Simulation summary

Within PET-OMAD-S (machine-learned potential), Pb3Sn3S2Se4 [P-3m1] is found to have a volume of 26.4 Å³/atom.